Simulation summary

Task: estimate the PBEsol result for polar orthorhombic Hf₀.₅Zr₀.₅O₂ (space group Pca2_1) with 3.12% of the cations replaced by Mg and 3.12% by W (stress-free, one quasi-random Hf15Zr15MgWO64 cell, uniform polarization reversal through the tetragonal structure) (remark: the same calculation in r2SCAN+rVV10 missed its lab check; the tetragonal structure is no minimum here, so the path may pass by others; real films switch at far lower fields).
Answer: intrinsic coercive field from the path's steepest slope (forward) 13.4 MV/cm and intrinsic coercive field from the path's steepest slope (backward) 12.8 MV/cm

Q: What does LDA give for wurtzite AlN with Ca on 16.7% of the cation sites and Zr on 16.7% of the cation sites ((0001) film at +2% biaxial strain, one quasi-random Al32Ca8Zr8N48 cell, uniform polarization reversal through the layered hexagonal structure) (remark: the same calculation in r2SCAN+rVV10 missed its lab check; real films switch at far lower fields)?
A: The intrinsic coercive field from the path's steepest slope (forward) is 17.4 MV/cm and the intrinsic coercive field from the path's steepest slope (backward) is 17.1 MV/cm.

Task: estimate the LDA result for polar orthorhombic (Pca21) Hf₀.₂₅Zr₀.₇₅O₂ with Si on 3.12% of the cation sites (stress-free, one quasi-random Zr24Hf7SiO64 cell, uniform polarization reversal through the tetragonal structure) (remark: the same calculation in r2SCAN+rVV10 missed its lab check; real films switch at far lower fields).
Answer: intrinsic coercive field from the path's steepest slope (forward) 9.7 MV/cm and intrinsic coercive field from the path's steepest slope (backward) 9.8 MV/cm

Task: estimate the r2SCAN result for wurtzite-type GaN with magnesium substituted on 8.33% and titanium on 8.33% of the cation sites ((0001) film at 0% biaxial strain, one quasi-random Ga40Mg4Ti4N48 cell, uniform polarization reversal through the layered hexagonal structure) (remark: the same calculation in r2SCAN+rVV10 missed its lab check; real films switch at far lower fields).
Answer: intrinsic coercive field from the path's steepest slope (forward) 36.3 MV/cm and intrinsic coercive field from the path's steepest slope (backward) 34.6 MV/cm

Q: What does LDA give for wurtzite-type GaN with calcium substituted on 8.33% and tin on 8.33% of the cation sites (stress-free, one quasi-random Ga40Ca4Sn4N48 cell, uniform polarization reversal through the layered hexagonal structure) (remark: the same calculation in r2SCAN+rVV10 missed its lab check; real films switch at far lower fields)?
A: The intrinsic coercive field from the path's steepest slope (forward) is 35.4 MV/cm and the intrinsic coercive field from the path's steepest slope (backward) is 33.3 MV/cm.

Q: What does r2SCAN give for wurtzite Al0.67Sc0.33N with Zn on 8.33% of the cation sites and Hf on 8.33% of the cation sites (stress-free, one quasi-random Al24Sc16Hf4Zn4N48 cell, uniform polarization reversal through the layered hexagonal structure) (remark: the same calculation in r2SCAN+rVV10 missed its lab check; real films switch at far lower fields)?
A: The intrinsic coercive field from the path's steepest slope (forward) is 8.2 MV/cm and the intrinsic coercive field from the path's steepest slope (backward) is 7.3 MV/cm.

Q: What does r2SCAN give for wurtzite-type AlN with gallium substituted on 4.17% and lanthanum on 4.17% of the cation sites (stress-free, one quasi-random Al44Ga2La2N48 cell, uniform polarization reversal through the layered hexagonal structure) (remark: the same calculation in r2SCAN+rVV10 missed its lab check; real films switch at far lower fields)?
A: The intrinsic coercive field from the path's steepest slope (forward) is 34.3 MV/cm and the intrinsic coercive field from the path's steepest slope (backward) is 34.5 MV/cm.

Q: What does r²SCAN+rVV10 give for wurtzite ZnO with Be on 8.33% of the cation sites ((0001) film at -3% biaxial strain, one quasi-random Zn44Be4O48 cell, uniform polarization reversal through the layered hexagonal structure) (remark: this method missed its lab check; real films switch at far lower fields)?
A: The intrinsic coercive field from the path's steepest slope (forward) is 46.9 MV/cm and the intrinsic coercive field from the path's steepest slope (backward) is 47.1 MV/cm.

Q: What does r²SCAN+rVV10 give for polar o-phase ZrO₂ (Pca2_1) doped with Mg on 3.12% of cation sites, with 1.56% of the O sites vacant for charge compensation and a further 1.56% vacant uncompensated (stress-free, one quasi-random Zr31MgO62 cell, uniform polarization reversal through the tetragonal structure) (remark: this method missed its lab check; real films switch at far lower fields)?
A: The intrinsic coercive field from the path's steepest slope (forward) is 8.6 MV/cm and the intrinsic coercive field from the path's steepest slope (backward) is 6.9 MV/cm.

Q: What does LDA give for polar orthorhombic Hf₀.₅Zr₀.₅O₂ (space group Pca2_1) with 12.5% of the cations replaced by La and 6.25% by Mo (stress-free, one quasi-random Hf13Zr13La4Mo2O64 cell, uniform polarization reversal through the tetragonal structure) (remark: the same calculation in r2SCAN+rVV10 missed its lab check; probably an upper bound; real films switch at far lower fields)?
A: The intrinsic coercive field from the path's steepest slope (forward) is 5.8 MV/cm and the intrinsic coercive field from the path's steepest slope (backward) is 5.4 MV/cm.

Q: What does r2SCAN give for polar orthorhombic (Pca21) Hf0.5Zr0.5O2 with Sr on 3.12% of the cation sites and compensating vacancies on 1.56% of the O sites ((001) film at -1% biaxial strain, one quasi-random Zr16Hf15SrO63 cell, uniform polarization reversal through the tetragonal structure) (remark: the same calculation in r2SCAN+rVV10 missed its lab check; real films switch at far lower fields)?
A: The intrinsic coercive field from the path's steepest slope (forward) is 12.9 MV/cm and the intrinsic coercive field from the path's steepest slope (backward) is 10.2 MV/cm.

Task: estimate the PBEsol result for polar orthorhombic (Pca21) ZrO2 with N on 3.12% of the anion sites and compensating vacancies on 1.56% of the O sites ((111) film at +2% biaxial strain, Zr32O61N2 cell, uniform polarization reversal with the polar and spacer layers swapping roles) (remark: the same calculation in r2SCAN+rVV10 missed its lab check; real films switch at far lower fields).
Answer: intrinsic coercive field from the path's steepest slope (forward) 6.8 MV/cm and intrinsic coercive field from the path's steepest slope (backward) 3.7 MV/cm

Task: estimate the r2SCAN result for Hf₀.₅Zr₀.₅O₂ in the polar orthorhombic Pca2_1 structure with La replacing 6.25% and Gd replacing 6.25% of the cations, charge-balanced by vacancies on 3.12% of the O sites (stress-free, one quasi-random Hf14Zr14La2Gd2O62 cell, uniform polarization reversal with oxygen crossing the cation planes, through Pbcm) (remark: the same calculation in r2SCAN+rVV10 missed its lab check; real films switch at far lower fields).
Answer: intrinsic coercive field from the path's steepest slope (forward) 18.7 MV/cm and intrinsic coercive field from the path's steepest slope (backward) 32.0 MV/cm

Task: estimate the PBEsol result for polar orthorhombic HfO₂ (space group Pca2_1) with 12.5% of the cations replaced by Sc and 6.25% by Mo (stress-free, one quasi-random Hf26Sc4Mo2O64 cell, uniform polarization reversal through the tetragonal structure) (remark: the same calculation in r2SCAN+rVV10 missed its lab check; the tetragonal structure is distorted; real films switch at far lower fields).
Answer: intrinsic coercive field from the path's steepest slope (forward) 14.3 MV/cm and intrinsic coercive field from the path's steepest slope (backward) 12.3 MV/cm

Q: What does LDA give for Al₀.₇₅Sc₀.₂₅N (wurtzite), Zr content 6.25% of cation sites, compensating cation vacancies 2.08% of cation sites ((0001) film at -2% biaxial strain, one quasi-random Al32Sc12Zr3N48 cell, uniform polarization reversal through the layered hexagonal structure) (remark: the same calculation in r2SCAN+rVV10 missed its lab check; real films switch at far lower fields)?
A: The intrinsic coercive field from the path's steepest slope (forward) is 25.2 MV/cm and the intrinsic coercive field from the path's steepest slope (backward) is 25.0 MV/cm.

Task: estimate the r²SCAN+rVV10 result for Ba-doped polar orthorhombic Hf₀.₅Zr₀.₅O₂ (Pca2₁) with Ba on 3.12% of cation sites and charge-compensating vacancies on 1.56% of O sites ((001) film at -3% biaxial strain, one quasi-random Zr16Hf15BaO63 cell, uniform polarization reversal with oxygen crossing the cation planes, through Pbcm) (remark: this method missed its lab check; real films switch at far lower fields).
Answer: intrinsic coercive field from the path's steepest slope (forward) 17.0 MV/cm and intrinsic coercive field from the path's steepest slope (backward) 18.5 MV/cm